Computed values

Crystal	Space group	Functional	RPA equilibrium volume [A^3/atom]
RbAuPb2	Cmcm	the RPA on the volume (on r2SCAN's orbitals)	31.08